DFT-r2SCAN gives the (01$\bar{1}$5) facet of Bi$_{8}$Te$_{3}$ (space group #166) a surface energy γ of 0.4 J/m^2.

DFT (LDA) gives the (010) facet of Ti$_{3}$AlN (space group #63) a surface energy γ of 2.4 J/m^2.

DFT-r2SCAN predicts that the (10-14) surface of RbLaO2 (space group R-3m) has a surface energy γ of 0.5 J/m^2.

DFT-r2SCAN gives the (310) facet of Zr$_{2}$Al (space group #140) a surface energy γ of 1.9 J/m^2.

DFT-r2SCAN predicts that the (104) facet of BaMn$_{2}$Ge$_{2}$ (space group #139) has a surface energy γ of 0.9 J/m^2.

DFT-r2SCAN predicts that the (01$\bar{1}$2) facet of Ag$_{24}$S$_{8}$ClF$_{7}$ (space group #146) has a surface energy γ of 0.3 J/m^2.

DFT-r2SCAN gives the (20$\bar{1}$) facet of K$_{2}$Cd$_{3}$GeP$_{4}$ (space group #8) a surface energy γ of 0.4 J/m^2.

DFT-r2SCAN predicts that the (01$\bar{1}$5) facet of Zr$_{8}$O$_{3}$N$_{2}$ (space group #166) has a surface energy γ of 1.9 J/m^2.

r²SCAN+rVV10 predicts that the (1-10) surface of LiGeSbTe3 (space group P1) has a surface energy γ of 0.4 J/m^2.

r²SCAN+rVV10 predicts that the (101) facet of AuCd$_{8}$In$_{15}$Ge$_{8}$As$_{32}$ (space group #82) has a surface energy γ of 0.8 J/m^2.

DFT-r2SCAN predicts that the (013) surface of TaPd2 (space group Immm) has a surface energy γ of 2.2 J/m^2.

DFT-r2SCAN gives the (121) surface of Ca16HfGe15O48 (space group P-1) a surface energy γ of 1.4 J/m^2.